First-principles data

Task: estimate the RPBE//rev-vdW-DF2 result for Mo(110) slab with a CH2CHCHCH2 adsorbate layer (surface cell area 1.12 nm²).
Answer: mean adsorption energy (per adsorbate, negative for favorable adsorption) at a surface density of 0.9 nm⁻² -1.49 eV, mean adsorption energy (per adsorbate, negative for favorable adsorption) at a surface density of 1.8 nm⁻² -1.45 eV, mean adsorption energy (per adsorbate, negative for favorable adsorption) at a surface density of 2.7 nm⁻² -1.32 eV and mean adsorption energy (per adsorbate, negative for favorable adsorption) at a surface density of 3.6 nm⁻² -0.99 eV

Task: estimate the RPBE//rev-vdW-DF2 result for Rh(211) slab with a NH3 adsorbate layer (surface cell area 1.07 nm²) (remark: at best metastable in rev-vdW-DF2).
Answer: mean adsorption energy (per adsorbate, negative for favorable adsorption) at a surface density of 8.4 nm⁻² -0.05 eV and mean adsorption energy (per adsorbate, negative for favorable adsorption) at a surface density of 9.4 nm⁻² 0.07 eV